DFT results

crystal	symmetry	system	method	remark	result	experiment
Cs2HgMnCl6	P4/mbm	-	r2SCAN meta-GGA	-	formation energy -1.69 eV/atom	-
Fe2F5	C2	transition: Curie	r2SCAN+U fit to orders, Monte Carlo	-	Curie temperature by the fit to orders 67 K	-
SrMgSiO₄	Pnma, no. 62	-	r2SCAN meta-GGA	-	volume 12.2 Å³/atom	-
BaMg₂P₂	Pnma, no. 62	-	r2SCAN meta-GGA	-	electronic permittivity by r2SCAN 7.54	-
UOCl₃	Cmcm, no. 63	-	r2SCAN+rVV10	-	bulk modulus 35 GPa	-
B2 NaCl	Pm3̄m, no. 221	-	r2SCAN0	-	formation energy -1.96 eV/atom	NaCl (rock salt (B1), Fm-3m): formation enthalpy = -410.9 kJ/mol (298 K)
CsBiMn₄Cl₆	F4̄3m, no. 216	-	r2SCAN+U+rVV10	-	volume 38.8 Å³/atom	-
Zn₂Fe(CN)₆	P3̄1m, no. 162	-	r2SCAN+rVV10	-	volume 12.5 Å³/atom	-
HoCd₂Si₂	I4/mmm, no. 139	-	r2SCAN meta-GGA	-	density 7.25 g/cm³; energy above competing phases 214 meV/atom; states at Fermi level 0.27 per eV per atom	-
LiMg₂InTe₄	Pc, no. 7	-	r2SCAN+rVV10	-	computed band gap 2.14 eV	-
GdGa₂	I4₁/amd, no. 141	-	r2SCAN meta-GGA	-	magnetic moment 0.00 μB/atom	-
InGa₂Al₂Sb₅	C2, no. 5	-	r2SCAN meta-GGA	-	volume 30.2 Å³/atom	-
YBi₂O₃Cl₃	P2₁/m, no. 11	-	r2SCAN+rVV10	-	magnetic moment 0.00 μB/atom	-
KCuMnF6	C2/c	-	r2SCAN meta-GGA	-	formation energy -2.58 eV/atom	-
Ba3Lu2O5Se	P4/mmm	-	HSE06 hybrid DFT	-	volume 19.6 Å³/atom	-
CsCoCl₃	Pm3̄m, no. 221	-	r2SCAN+U+rVV10	-	density 4.05 g/cm³; energy above competing phases 37 meV/atom	-
Be2As2O7	P-31m	-	HSE06 hybrid DFT	-	computed least direct gap 3.58 eV	-
Ni₈O₉	Cm, no. 8	-	r2SCAN+U	the magnetic order is undecided	largest atomic moment 1.65 μB; magnetisation 0.44 T; size of the spin polarisation at Fermi level 100 %; lead of parallel spins over the best other order -8 meV per magnetic atom	-
Ba₂HfOF₆	Cmcm, no. 63	-	r2SCAN meta-GGA	-	magnetic moment 0.00 μB/atom	-
Ca₃Rh₂Be₂Si₄	Immm, no. 71	-	r2SCAN meta-GGA	-	shear modulus 67 GPa; Young's modulus 163 GPa	-
KGdCuO₃	C2/m, no. 12	-	r2SCAN meta-GGA	the magnetic order is undecided	magnetic moment 0.00 μB/atom	-
AgCdCrF₅	Pmmm, no. 47	-	r2SCAN+U	-	largest atomic moment 2.89 μB; magnetisation 0.00 T; lead of parallel spins over the best other order -48 meV per magnetic atom	-
As₂NH₃I₄	P1, no. 1	-	r2SCAN+D4	-	magnetic moment 0.00 μB/atom	-
Lu₃YMg₂Cd₂	P4̄m2, no. 115	-	r2SCAN meta-GGA	-	volume 25.3 Å³/atom	-
K₂CdZnF₆	Fm3̄m, no. 225	-	r2SCAN meta-GGA	-	density 4.11 g/cm³; cohesive energy 3.71 eV/atom	-
LaCrO₃	Pnma, no. 62	-	r2SCAN+U	-	computed least direct gap 2.95 eV	optical gap = 3.4 eV (orthorhombic, optical measurement)
Cd(OH)₂	Cmc2₁, no. 36	-	HSE06 hybrid DFT	-	computed least direct gap 3.21 eV	-
YPd₂B₂	C2/c, no. 15	-	r2SCAN meta-GGA	-	magnetic moment 0.00 μB/atom	-
Na₃Gd₃Se₂S₄	P3̄m1, no. 164	-	DFT (PBE)	-	density 4.67 g/cm³; energy above competing phases 4 meV/atom; cohesive energy 4.45 eV/atom	-
ZnAl2Te4	I-42m	-	DD-r2SCANH with spin-orbit coupling	-	excess of the least direct gap over the band gap by DD-r2SCANH 0.05 eV	-
RbLuHfO₄	C2/m, no. 12	-	r2SCAN meta-GGA	-	magnetic moment 0.00 μB/atom	-
Y₃Au₃Sb₄	I4̄3d, no. 220	-	DFT (PBE)	-	formation energy -0.84 eV/atom	-